{"formula": "titanium disulphide", "sg": "C2/m, No. 12", "case": "free-standing 2D crystal, 3-layer", "xc": "rVV10", "energy of cleavage [J m⁻²]": 0.43}
{"formula": "germanium monophosphide", "sg": "R-3m, No. 166", "case": "free-standing 2D crystal, 3-layer", "xc": "r2SCAN+D3(BJ)", "energy of cleavage [J m⁻²]": 0.33}
{"formula": "NbBSe", "sg": "R-3m, No. 166", "case": "free-standing 2D crystal, 2-layer", "xc": "rev-vdW-DF2", "energy of cleavage [J m⁻²]": 0.35}
{"formula": "CuAsO2", "sg": "P-1, No. 2", "case": "free-standing 2D crystal, 1-layer-thick film", "xc": "rVV10", "energy of cleavage [J m⁻²]": 0.38}